DFT results

With HISS, we obtain for monoclinic In6AlAs2Sb5 (space group Cm, #8) a theoretical gap between the highest occupied and lowest unoccupied levels of 0.106 eV.
Calculations on the (110) surface of K2VBr6 (space group C2/m) (11.7 Å film) with DFT-HSE06 yield a magnetization M of 0.11 μB/atom.
With DFT (LDA), we obtain for Sc5In3N8 (space group Pmmm) a theoretical largest Eg near the Fermi energy of 0.697 eV and a theoretical gap between the highest occupied and lowest unoccupied levels of 0.697 eV.
With DFT-r2SCAN, we obtain for an Al atom occupying a Si lattice site (Al_{Si}) (site 1 of 6) in triclinic Si3C2Ge (space group P1, #1) (1 out of 12) a density of states N(E) averaged over approximately EF ± 0.4 eV of 0.092 states/eV per atom.
With DFT-PBEsol, we obtain for tetragonal Li2TlI2Cl (space group I-42m, #121) an E_f of -1.25 eV/atom.
Calculations on a Ge atom occupying a Si lattice site (Ge_{Si}) in tetragonal Nb2MnSi2 (space group P4/mbm, #127) (1 out of 12) with DFT-HSE06 (remark: not the ground state; doubtful: it includes the strain energy of another functional's geometry) yield a substitutional energy of 0.59 eV.
Calculations on the (110) facet of cubic TiRuIrAl (space group F-43m, #216) (film thickness 6.4 Å) with TASK yield an electron work function of 4.38 eV.
Calculations on cubic LaMnAl3 (space group Pm-3m, #221) with DFT-r2SCAN yield a length of lattice vector a of 4.605 angstrom, a D_calc of 4.671 g/cc, a ⟨dNN⟩ of 2.494 angstrom and a La–neighbour distance averaged over the 12 closest atoms of 3.257 angstrom.